Simulation summary

Calculations on a vacancy–Zn defect pair (V_N–Zn_Al) in wurtzite AlN (in the q = -2 charge state) with r²SCAN (remark: such values missed their lab check) yield a mean N 1s BE shift vs. defect-free bulk in the initial-state approximation (2 atoms 2.6 Å from the defect centre, lower-valued of 2 groups at this distance) of -1.45 eV, an initial-state N 1s core-level binding energy shift relative to the pristine crystal for an atom 2.6 Å from the defect center (higher value of 2 inequivalent site types at that distance) of -1.23 eV, an initial-state N 1s core-level binding energy shift relative to the pristine crystal for an atom 3.0 Å from the defect center of -1.22 eV, an initial-state EB(defective) − EB(pristine) for N 1s, averaged over 2 atoms 3.1 Å from the defect center of -0.78 eV, an initial-state EB(defective) − EB(pristine) for N 1s, averaged over 2 atoms 3.4 Å from the defect center of -1.14 eV and an initial-state EB(defective) − EB(pristine) for N 1s, averaged over 2 atoms 3.5 Å from the defect center of -0.75 eV.